DFT results

fourth intermediate in the aqueous cleavage of the Si-O bond of SiF3-OSiH3 (a cluster model of SiO2) by HO2⁻ (keeping its O-O bond), 3 further explicit waters, etchant at 1 mol/L, associative path; at this point: adduct by ωB97M-V/SMD//B3LYP-D4 => WBI of the Si–O bond to the leaving group 0.35, central Si atomic charge (IAO) 1.93 e, intrinsic atomic orbital (IAO) charge of the departing oxygen -0.84 e